First-principles data

With LAK on r2SCAN geometries, we obtain for an O atom (bonded to 1 In and 3 Zn; 3.86 Å from the defect) at an O vacancy (charge 0; the missing O was bonded to 1 In and 2 Zn; nearest metals Zn at 1.2 Å, In at 1.8 Å, Zn at 2.5 Å, Zn at 3.3 Å and Zn at 3.3 Å) in amorphous mixed oxide of indium, gallium and zinc in the atomic proportions 2:1:3 (remark: such values missed their lab check; a learned potential made the glass) a quadrupole coupling C_Q of ¹⁷O of -2.79 MHz.

Calculations on an O atom (bonded to 1 In, 1 Ga and 1 Zn; 3.39 Å from the defect) at interstitial H (charge -1; as a hydroxyl; nearest metals Ga at 2.4 Å, Ga at 2.4 Å, Ga at 2.5 Å, In at 2.6 Å and Ga at 2.8 Å) in amorphous mixed oxide of indium, gallium and zinc in the atomic proportions 1:4:1 with LAK on r2SCAN geometries (remark: such values missed their lab check; a learned potential made the glass; metals trap two of the electrons, and in HSE06 such forms are almost never as stable as charge +1; includes a lasting rearrangement of the glass) yield a quadrupole coupling C_Q of ¹⁷O of -4.46 MHz.